Simulation summary

Within r²SCAN, an O atom (bonded to 3 In and 1 Ga; to 3 In without the defect; 3.46 Å from the defect) at an O vacancy (charge 0; the missing O was bonded to 1 In, 1 Ga and 2 Zn; nearest metals In at 1.5 Å, Ga at 1.8 Å, Zn at 2.2 Å, Zn at 2.7 Å and Ga at 3.5 Å) in amorphous InGaZnO4 (cooled at 3 K/ps) (remark: such values missed their lab check; a learned potential made the glass; includes a lasting rearrangement of the glass) is found to have a C_Q (e²qQ/h) of ¹⁷O of 1.57 MHz and a quadrupole asymmetry parameter η of 0.40.